Within RPBE//r2SCAN+rVV10, the ligand transfer F* + AlCl(CH3)2 → CH3* + AlFCl(CH3), which hands CH3 to a top Ti atom (originally bonded to 4 O and 2 F) on fluorinated anatase TiO2(101), with 10.3 F per nm² (1.16 nm² surface cell) (remark: not checked against measurements) is found to have a ΔE_min of the bound states found relative to the separated reactants of 0.17 eV and a ΔE (most strongly bound state found → separated products) of 0.02 eV.

Within rev-vdW-DF2, an ordered monolayer of the alkene C9H10 (Si-H* + R-CH=CH2 → Si-CH2CH2R*, R = benzyl) on H/Si(100)-(2×1) (1 H on each dimer atom) (molecules packed at 3.38 per nm², 2 to a cell) (remark: this kind of calculation missed its lab check) is found to have a height of the monolayer's topmost atom above that of the uncoated surface, excluding hydrogen atoms of 6.9 Å.

a lone Ni adatom on stepped Au(111) at the B step (triangular microfacet) was studied in transition-state theory on RPBE with r2SCAN+rVV10's prefactor (remark: the same calculation in r2SCAN+rVV10 missed its lab check on barriers; the adatom is metastable, as it's lower once it enters or rearranges the surface), where its rate constant k(25 °C) per path for hops along the step's lower edge equals 2.7e+07 s⁻¹, its rate constant k(100 °C) per path for hops along the step's lower edge equals 2.6e+08 s⁻¹, its rate constant k(250 °C) per path for hops along the step's lower edge equals 3.6e+09 s⁻¹ and its rate constant k(400 °C) per path for hops along the step's lower edge equals 1.5e+10 s⁻¹.

(111) cleavage through a layer of substitutional V on Ir sites in Ir (Fm-3m) (Γ_V = 3.91 nm⁻² (1 per 4 primitive 2D cells), cell charge q = 0, cleaved between atomic planes spaced by 2.22 Å) was studied in RPBE on rescaled r2SCAN geometries (remark: the same calculation in r2SCAN missed its lab check; may be of another magnetic state), where its segregation energy per V atom from the bulk to the relaxed fracture surface (negative for an embrittler) equals 0.55 eV and its relaxed (W_sep − W_sep,pure)/W_sep,pure equals 8.2 %.

CO adsorbed on Al-terminated D023-ZrAl3(110) was studied in detailed balance with unit sticking on r2SCAN+rVV10//rev-vdW-DF2 (remark: the same calculation in rev-vdW-DF2 missed its lab check on binding energies), where its log10(k_des/s⁻¹) at 200 °C equals 5.0, its log10(k_des/s⁻¹) at 300 °C equals 6.8 and its log10(k_des/s⁻¹) at 400 °C equals 8.1.

Within hybrid DFT (HSE06), a V_As defect in the vicinity of the interface between Al2O3 and the In-terminated (001) surface of InAs (2.0 Å deep in InAs, measured from interface 1 (upper cation-terminated (001) face of InAs against Al2O3), 4 In neighbours) (remark: one site in one model; one charge is only metastable; includes a wider rearrangement of the stack; the defect moves or rebonds away from this site; a charge may be bound only by the small cell; this method missed its lab check) is found to have a (0/-1) charge transition level above the VBM of InAs of 1.02 eV, a distance below the InAs CBM of the Fermi level at which charge states 0 and -1 have equal formation energy of -0.78 eV, a Fermi level above the amorphous Al2O3 VBM at which charge states 0 and -1 have equal formation energy of 3.37 eV and an E_CBM(a-Al2O3) − ε(0/-1) of 2.07 eV.

The ligand transfer F* + Sn(acac)2 → acac* + SnF(acac), which hands acac to a top Hf atom (originally bonded to 6 F) on HfF4(100) (1.52 nm² cell) was studied in r2SCAN+rVV10 (remark: not checked against measurements), where its binding energy of the reactant on the surface before reaction (negative if bound) equals -2.01 eV, its E_rxn, isolated reactants to isolated products equals -1.37 eV, its reaction energy with products still adsorbed, relative to the separated reactants equals -1.65 eV, its energy to desorb the gaseous product equals 0.28 eV and its ΔEr between separated reactants and separated products, surface in its lowest-lying structure found equals -1.48 eV.

Mg on In's site next to a vacancy of O in bixbyite In2O3 (Ia-3) (on the In site with 6 O neighbours at a mean 2.19 Å, net spin 1 μB at charge +2 and 0 μB at charge +1, in a metastable form at charge +1) was studied in HISS + one-dimensional multiphonon theory with HSE06 coupling (remark: the host also self-traps holes; from an extrapolated curve; the repulsion is overstated; such values missed their lab check badly, and real capture can be far faster), where its hole capture cross-section σp at 300 K via direct multiphonon emission, defect charge q = +1 before capture equals 2.3e-21 cm².

Cu on In's site with added H near the interface of amorphous HfO2 on amorphous In2O3 (3.2 Å into the amorphous In2O3 from interface 1) was studied in HISS (remark: one site in one model; includes a wider rearrangement of the stack; not checked against measurements), where its dissociation energy for release of a free H atom, defect charge q = +4 in both initial and final states equals 5.46 eV and its binding energy with respect to atomic H (positive = exothermic binding) at EF = EV of amorphous In2O3 equals 5.46 eV.

A Zn atom (bonded to 4 O; 4.00 Å from the defect) at an O vacancy holding two H (charge 0; as two H on metals; the missing O was bonded to 1 Ga and 3 Zn; nearest metals Zn at 2.0 Å, Ga at 2.2 Å, Zn at 2.3 Å, Zn at 2.3 Å and Ga at 3.3 Å) in amorphous gallium zinc oxide with an atomic Ga:Zn ratio of 1:2 was studied in LAK on r2SCAN geometries (remark: such values missed their lab check; a learned potential made the glass), where its ⁶⁷Zn NMR quadrupolar coupling parameter C_Q equals -12.5 MHz.

Within ωB97M-V/SMD//B3LYP-D4, the second transition state in the aqueous cleavage of the In-P bond of InCl2(H2O)-PH2 (a cluster model of InP) by OH⁻ (3 further explicit waters, etchant at 1 mol/L, hydrolysis; at this point: In-P breaks) is found to have an In-P Wiberg bond order (bond to the leaving group) of 0.10 and an IAO charge on the leaving P of 0.07 e.

Pt at an interstitial site (Pt_i) in ferroelectric LiNbO3 (R3c) was studied in r2SCAN with HSE06 band edges (remark: a lower state may be missing; spin-orbit coupling matters here, and is left out; less sure for a partly filled d or f shell; the host's gap is unsure; the guest may have taken a host atom's site), where its (+2/0) level relative to the valence band maximum equals 3.28 eV, its (+2/0) level's depth below the conduction band minimum equals 1.75 eV, its (0/−2) level relative to the valence band maximum equals 4.30 eV and its (0/−2) level's depth below the conduction band minimum equals 0.73 eV.

Fe at an interstitial site (Fe_i) in diamond (C) (defect charge of +2) was studied in hybrid DFT (HSE06) (remark: from a small supercell, whose images affect the defect strongly), where its 8th to 10th shortest Fe–C interatomic distance equals 1.93 Å and its Fe–C stretching force constant for the 8th to 10th nearest C atoms equals 14.6 eV/Å².

Within DFT (r2SCAN), a Zn atom (bonded to 4 O; 3.89 Å from the defect) at an O vacancy (charge +2; the missing O was bonded to 4 Zn; nearest metals Zn at 2.5 Å, Zn at 2.6 Å, Zn at 2.6 Å, Zn at 2.9 Å and Zn at 3.0 Å) in non-crystalline In–Ga–Zn oxide with [In]:[Ga]:[Zn] = 5:1:6 (remark: such values missed their lab check; a learned potential made the glass) is found to have a ⁶⁷Zn NMR quadrupolar coupling parameter C_Q of 24.6 MHz and an EFG tensor asymmetry of 0.83.

substitutional Mg replacing one Si atom at a depth of 0.6 Å beneath the Si-terminated hexagonal MoSi2(10-11) surface was studied in rev-vdW-DF2, where its height of the magnesium atom over the uppermost atoms of the pristine surface equals -0.04 Å, its displacement Δr of Mg from its nominal lattice site equals 0.53 Å, its closest magnesium–silicon contact distance equals 2.71 Å, its closest magnesium–molybdenum contact distance equals 2.84 Å, its Mg Bader charge equals 1.37 e and its maximum displacement of the host atoms equals 0.11 Å.

Within r2SCAN+rVV10, the reaction C3H8(g) → CH(CH3)2* + H* (dissociative adsorption; CH(CH3)2 goes to the Al atom and H to the N atom) at two bonded surface atoms (bare Al and bare N) on bare AlN(10-10) (1.23 nm² surface cell) is found to have a Bader charge of the reacting Al atom at the transition state of 2.49 e, a Bader charge of the reacting N atom at the transition state of -2.28 e, a Bader charge of the reacting C atom at the transition state of -0.48 e and a Bader charge of the reacting H atom at the transition state of 0.28 e.